compound & case & functional & remark & Mo 3d5/2 XPS peak position on a Fermi-referenced binding-energy scale calibrated with one measured line [eV] & ΔE_B(Mo 3d5/2) relative to the substrate line [eV] & Mo 3d5/2 XPS shift due to initial-state effects, measured from the substrate's own peak [eV] & final-state contribution to the Mo 3d5/2 core-level shift relative to the substrate peak [eV] \\
\hline
O(2×1)/Mo(110) with threefold-hollow adsorption at θ_O = 0.5 & surface Mo atom (bonded to O and 10 Mo, and to C of the adsorbate; 1.0 Å below the adsorbate-free surface's top heavy atom; one of 2 alike) beside reacted Mo(CO)6 (split into C5MoO5 (on Mo and O) and CO (on Mo)), surface concentration Γ = 0.89 nm⁻² & r2SCAN ΔSCF on r2SCAN+rVV10 geometries & its lab check passed, but had no case like this; other products may be lower & 228.06 & 0.16 & 0.19 & -0.03 \\